sodium at the coincidence-lattice interface between the (001) faces of Mo and TiN, 1 solute per 0.79 nm², 8:9 surface unit cell match, twist angle 45°, TiN strain -0.7% and -0.7% by r²SCAN (remark: not checked against measurements; an idealized interface, with no sites tried inside the TiN) => free-surface segregation energy from a substitutional site in bulk Mo (negative if bound) (solute on the TiN fracture surface) -2.73 eV
Pt at the Σ3 (111)[1-10] symmetric tilt grain boundary in bcc Mo, one solute atom per 0.69 nm² by r²SCAN (remark: not checked against measurements) => free-surface segregation energy from a substitutional site in bulk Mo (negative if bound) (solute left where the cleavage finds it) -1.35 eV
Zn segregant at the Ta-terminated Mo(110)/WC-type TaN(0001) coincidence interface, 1 solute per 1.05 nm², 15:14 surface unit cell match, twist angle 0.4°, TaN strain 1.4% and -0.7% by r²SCAN (remark: not checked against measurements; an idealized interface, with no sites tried inside the TaN; the host has moments that may be an artifact) => free-surface segregation energy from a substitutional site in bulk Mo (negative if bound) (solute on the Mo fracture surface) -1.04 eV